Simulation summary

Formula  System  Theory  Remark  Result
tetragonal Sr4As2O(001) covered by fcc Au(111)  -  r2SCAN+rVV10  -  shortest distance across 2.58 Å; interface dipole 2.53 eV
cubic Ge(100)/tetragonal ZnSnAs2(100), coincidence cell 3  -  r2SCAN+rVV10  this method missed its lab check  valence offset (film less substrate) 0.12 eV; conduction offset (film less substrate) 0.21 eV
LaLuO3/Ba0.5Sr0.5Zr0.75Sn0.25O3 heterojunction grown on Ba0.5Sr0.5Zr0.75Sn0.25O3(001)  -  a dielectric-dependent hybrid + spin-orbit coupling  this method failed a lab check: barrier for electrons  electron barrier from the first layer into the second -1.510 eV
NiP3 on Ge(001)  -  DFT (r2SCAN)  -  interface energy 0.68 J/m²
I4/mmm Pt2Si(101) on P42/mmc PtS(100)  -  r2SCAN+rVV10  -  shortest distance across 2.29 Å; interface dipole 0.19 eV
interface between Ir and ZnTe(110)  -  r2SCAN with HSE06 band edges  this method failed a lab check: a barrier's change between two contacts on one III–V crystal; this method failed a lab check: a barrier's change between two nitrides or other such compounds on Si or Ge  electron barrier 1.36 eV; hole barrier 0.59 eV
Ti(0001) on top of layered boron nitride-structured BN(0001)  -  r2SCAN+rVV10  this method failed its lab check  work of separation 0.91 J/m²; work of adhesion (at most twice the metal's surface energy) 0.91 J/m²; contact angle 128 degrees
Ga(010) on top of GaN(11−20)  -  r2SCAN+rVV10 with HSE06 band edges  -  electron barrier 1.14 eV
ZrAg on InAlAs2(001)  -  DFT (r2SCAN)  -  interface energy -1.35 J/m²
rhombohedral ZrCl2(0001) covered by rhombohedral SrSn2As2(0001)  -  r2SCAN+rVV10  -  shortest distance across 3.57 Å; interface dipole 0.22 eV
MgAg on 4H-SiC(0001)  -  r2SCAN with HSE06 band edges  this method failed its lab check  electron barrier 1.45 eV; hole barrier 1.69 eV
interface between CoSi2 and GaN(0001)  -  DFT (r2SCAN)  -  interface energy 1.30 J/m²
cubic PbTiO3(100)/GaSe(0001) [P63/mmc]  -  r2SCAN+rVV10 with HSE06 band edges  -  valence offset (film less substrate) -0.98 eV; conduction offset (film less substrate) -0.07 eV
4H-SiC channel with a La0.8Si0.2O0.97N0.42 dielectric  -  r2SCAN with hybrid band edges  a learned potential made the glass; this method failed a lab check: barrier for electrons  electron barrier 0.295 eV
Al2O3/Pt3Co interface  -  r2SCAN with HSE06 band edges  a learned potential made the glass; doubtful  hole barrier 3.263 eV
orthorhombic Rh2O3(100)/hexagonal ZnO(11-20)  -  r2SCAN+rVV10 with HSE06 band edges  -  valence offset (film less substrate) 1.14 eV; conduction offset (film less substrate) 1.18 eV
Rh2Si on c-BN(110)  -  DFT (r2SCAN)  -  interface energy 3.80 J/m²
Si→Ge substitution at the Ti5Si3(10-11)/Si(001) junction interface  1.69 x 10^14 cm^-2  hybrid DFT (HSE06)  an idealized interface; the same calculation in r2SCAN failed its lab check  shift of the electron barrier (doped less clean) -0.02 eV
In(101) on top of LaGaO3(100)  -  r2SCAN+rVV10 with HSE06 band edges  -  electron barrier 1.83 eV
Al(110)/1L PdS2 junction  -  r2SCAN+rVV10  -  unrelaxed work of separation 0.972 J/m²; spacing 2.176 Å; work function of the contact 4.077 eV; change of vacuum level on adding the sheet 0.381 eV
α-CdP2(100)/orthorhombic TlF(100)  -  r2SCAN+rVV10 with HSE06 band edges  -  valence offset (film less substrate) 1.46 eV; conduction offset (film less substrate) 0.08 eV
interface between MgY and 6H-SiC(0001)  -  r2SCAN with HSE06 band edges  this method failed its lab check  electron barrier 0.78 eV; hole barrier 2.13 eV
Ru(0001) on top of YVO4(110)  -  r2SCAN+rVV10 with HSE06 band edges  -  electron barrier 0.59 eV
PtSi on InGaP2(110)  -  r2SCAN with HSE06 band edges  this method failed a lab check: a barrier's change between two contacts on one III–V crystal; this method failed a lab check: a barrier's change between two nitrides or other such compounds on Si or Ge  electron barrier 0.88 eV; hole barrier 0.85 eV